substitutional nitrogen (N_O) with additional hydrogen near the a-Al₂O₃/a-In₃GaZn₂O₈ heterointerface, at a depth of 0.1 Å in amorphous In₃GaZn₂O₈ from interface 1 | HISS (remark: one site in one model; one charge is only metastable; the glass itself may hold the carrier; the passivant doesn't stay bonded at the defect; includes a wider rearrangement of the stack; its depth differs with its charge; the same calculation in HSE06 missed its lab check) | thermodynamic charge-state transition energy (+4/+3) measured from the valence band top of amorphous In₃GaZn₂O₈: 3.53 eV
an O vacancy with added N near the interface of amorphous HfO2 on amorphous In3GaZn2O8, 0.0 Å into the amorphous HfO2 from interface 2 | r²SCAN (remark: one site in one model; includes a wider rearrangement of the stack; the same calculation in HSE06 missed its lab check) | thermodynamic charge-state transition energy (+2/-1) measured from the valence band top of amorphous In₃GaZn₂O₈: 1.11 eV